crystal & space group & case & lab value & method & remark & result \\
\hline
SrSn4 & Cmcm & (110) surface, 13.7 Å film & - & PBEsol & - & density of states within about 0.2 eV of the Fermi level 0.478 states/eV per atom \\
(100) CrB-type YGe surface & Cmcm, No. 63 & film thickness 6.4 Å & - & optPBE-vdW & - & density of states within about 0.2 eV of the Fermi level 1.147 states/eV per atom \\
Ge11Si & Pm & - & - & HSE06 & - & calculated widest gap near the Fermi level 0.793 eV; calculated gap between filled and empty levels 0.793 eV \\
(001) W2Mo surface & Cmcm, No. 63 & film thickness 11.1 Å & - & vdW-DF2 & doubtful: it includes the strain energy of another functional's geometry & surface energy 2.60 J/m² \\
La3AuAl3Si2 & P-62m, No. 189 & - & - & MACE-MPA-0 (machine-learned potential) & - & bulk modulus 82 GPa \\
(10-10) BaLaTe2 surface & R-3m, No. 166 & film thickness 5.4 Å & - & HSE06 & - & density of states within about 0.2 eV of the Fermi level 0.578 states/eV per atom \\
(10-10) hcp Er surface & - & film thickness 6.1 Å & Er (P63/mmc): work function 3.1 eV & PBEsol & - & work function 3.09 eV \\
Rb3RhH6 & Fm-3m & Sr substituting for Rb (6-fold site), 1 in 12 & - & TM & doubtful & net spin moment of the cell 0.407 μB; largest spin moment on one atom 0.052 μB \\
LaPdGeP & P4/nmm, No. 129 & neutral vacant phosphorus site (Va_P), 32-site supercell & - & HSE06 & - & density of states within about 0.4 eV of the Fermi level 0.393 states/eV per atom \\
YScCS & R3m, No. 160 & silicon substitutional on carbon (Si_C), 1 out of 13 & - & PBEsol & - & substitution energy 0.90 eV \\
RhCu5 & R32, No. 155 & - & - & r2SCAN+SOC & doubtful: it includes the strain energy of another functional's geometry & formation energy 0.03 eV per atom \\
PdPS & P2_13, No. 198 & neutral vacant sulfur site (Va_S), 24-atom supercell, referenced to the pure elements & - & PBEsol & - & formation energy 2.01 eV \\